First-principles data

Within r2SCAN+rVV10, AgSbSe [Pnma, orthorhombic] is found to have an elastic constant C11 of 63.0 GPa, an elastic constant C12 of 31.9 GPa, an elastic constant C13 of 43.1 GPa, an elastic constant C22 of 62.5 GPa, an elastic constant C23 of 41.7 GPa and an elastic constant C33 of 61.8 GPa. Within r²SCAN, intermetallic ZrNiRhCu [Pmmm, orthorhombic] is found to have an elastic constant C44 of 106 GPa, an elastic constant C55 of 102 GPa and an elastic constant C66 of 82.5 GPa. intermetallic Mg₂NiGa₃ [Cmcm, orthorhombic] was studied in r²SCAN, where its elastic constant C44 equals 45.7 GPa, its elastic constant C55 equals 22.1 GPa and its elastic constant C66 equals 36.8 GPa. K₄P₂S₆ [P2₁/c, monoclinic] was studied in r2SCAN+rVV10, where its elastic constant C11 equals 28.2 GPa, its elastic constant C12 equals 3.3 GPa, its elastic constant C13 equals 13.0 GPa, its elastic constant C22 equals 41.2 GPa, its elastic constant C23 equals 15.2 GPa and its elastic constant C33 equals 31.2 GPa.